compound & case & theory & IAO-derived charge on the cerium atom [e] & intrinsic atomic orbital charge on the ethylenediaminetetraacetate ligand [e] & average H2O ligand charge (IAO) [e] & q_IAO(most positive H) [e] & unpaired spin population on the Ce atom \\
\hline
[Ce(C10H13N2O8)(H2O)2] in water & distorted dodecahedral, doublet, ligand bound by 2 amine N and 4 carboxyl O, protonated at carboxyl O; ligand, in any protonation state: ethylenediaminetetraacetate & ωB97M-V/SMD//B3LYP-D4 with no outer waters & 1.38 & -1.68 & 0.15 & 0.439 & 1.01 \\